SiH2I2 adsorbed on bare bixbyite Y2O3(111), coverage 0.52 per nm², intact; r2SCAN+rVV10 (remark: at best metastable, as a reacted form is lower in r2SCAN+rVV10); shortest bond from adsorbate I to surface Y 3.56 Å; largest change in I-Si bond length on adsorption 0.029 Å; largest change in Si-H bond length on adsorption 0.011 Å